Computed values

Crystal & Symmetry & System & Functional & Remark & Work function [eV] \\
\hline
(110) Nb5Mo4Al surface & P4/mmm & 4.6 Å film & DFT (r2SCAN) & - & 4.50 \\
(10-10) PtAgBi2 surface & P-3m1 & 7.7 Å film & DFT-PBEsol & doubtful & 4.25 \\
Nb3Ni2 & I4/mmm & (110) surface, 9.0 Å film & DFT-PBEsol & - & 4.46 \\
(110) Zr2TiNbN4 surface & P4mm & 6.7 Å film & DFT-PBEsol & - & 2.59 \\
Hf4VC5 & I4/mmm & (110) surface, 9.1 Å film & DFT (r2SCAN) & - & 3.78 \\
NiYb & - & (010) film, about 10 Å thick, with Pt for the outermost Ni & DFT-PBEsol & - & 3.57 \\
(100) RhAs surface & Pnma & 11.2 Å film & DFT-PBEsol & - & 4.94 \\
(100) SrCo2Ga2 surface & P4/nmm & 10.4 Å film & DFT-PBEsol & - & 3.45 \\
(110) ThNiSi surface & I4_1md & 10.0 Å film & DFT-PBEsol & - & 3.61 \\
(100) KNi2Sb2P2 surface & Immm & 12.6 Å film & DFT-PBEsol & - & 3.92 \\
SrCuSn2 & - & (001) film, about 9 Å thick & PBEsol+D3(BJ) & - & 3.96 \\
MgZrNi2 & - & (010) slab, about 10 Å thick (on the ordered crystal's own axes) & DFT-PBEsol & - & 3.84 \\